Simulation summary

We ran transition-state theory on rev-vdW-DF2//r²SCAN+rVV10 on HfCl4 adsorbed on a full inhibitor layer of aniline (bound by aniline → C6H6N* + ½ H2; 4.0 per nm²) on O-precovered Ru(0001) (θ = 0.25 ML, hcp hollows, 2×2 structure) (1.76 nm² surface unit cell, gas-phase pressure of 10 Pa) (remark: not checked against measurements; with estimated vibrations) and found that its log10 of the equilibrium fractional coverage by the intact molecule, ignoring reactions (250 °C) is -10.4.

We ran transition-state theory on rev-vdW-DF2//r²SCAN+rVV10 on tricarbonyl(trimethylenemethane)ruthenium adsorbed on a full inhibitor layer of aniline (bound by aniline → C6H6N* + ½ H2; 3.9 per nm²), less one molecule per cell, on bare Cu(100) surface (1.01 nm² surface unit cell, gas-phase pressure of 10 Pa) (remark: not checked against measurements; with estimated vibrations) and found that its log10 of the equilibrium fractional coverage by the intact molecule, ignoring reactions (250 °C) is -8.9.

We ran transition-state theory on r²SCAN+rVV10 on tricarbonyl(trimethylenemethane)ruthenium adsorbed on a full inhibitor layer of phenol (bound by phenol → C6H5O* + ½ H2; 5.6 per nm²), less one molecule per cell, on bare TiN(100) slab (1.78 nm² surface unit cell, gas-phase pressure of 10 Pa) (remark: not checked against measurements; with estimated vibrations) and found that its log10 of the equilibrium fractional coverage by the intact molecule, ignoring reactions (250 °C) is -7.1.

We ran transition-state theory on ωB97M-V//r²SCAN+rVV10 on HfCl4 adsorbed on a full inhibitor layer of butanethiol (bound by BuSH + NH2* → C4H9S* + NH3; 3.4 per nm²) on NH2/H-terminated Si(100)-(2×1) (one of each per dimer, all NH2 on the same side of the dimer row) (1.18 nm² surface unit cell, gas-phase pressure of 10 Pa) (remark: not checked against measurements; with estimated vibrations) and found that its log10 of the equilibrium fractional coverage by the intact molecule, ignoring reactions (250 °C) is -3.9.